## α-quartz silica (space group P3_221), defect pair of Mg incorporated on the Si sublattice and Mg incorporated on the Si sublattice, charge -2, atom: O with 1 O at 1.50 Å and 2 Mg at 1.99 to 2.03 Å, 1.7 Å from the defect
r²SCAN results
Bader charge of O (ground state): -0.74 e
change in the Bader charge of O (from the perfect crystal): 0.88 e